VFe6Ir [P4/mmm] | DFT (r2SCAN) (remark: doubtful) | total magnetic moment per atom: 1.84 μB/atom
Hf8FeCoZn2 [I4/mmm] | DFT (r2SCAN) | total magnetic moment per atom: 0.11 μB/atom
Cd4MnS4Se [I-4], spins ferromagnetic | DFT (r2SCAN) | total magnetic moment per atom: 0.50 μB/atom
ordered MnGe0.5Sn0.5 [P4/mmm], on the lattice of Mn2GeAl | DFT (PBEsol) | total magnetic moment per atom: 0.36 μB/atom
TaCo5Zn4 [P4/mmm], on the lattice of TaPd5Zn4 | hybrid DFT (HSE06) | total magnetic moment per atom: 0.90 μB/atom
CaMnSb2 [P4/nmm] | AM05+U+SOC | total magnetic moment per atom: 0.00 μB/atom
SrCo3 [R-3m], on the lattice of SrCu3 | hybrid DFT (HSE06) | total magnetic moment per atom: 1.29 μB/atom
MnIrCoAl [P42/mmc] | DFT (PBEsol) | total magnetic moment per atom: 1.00 μB/atom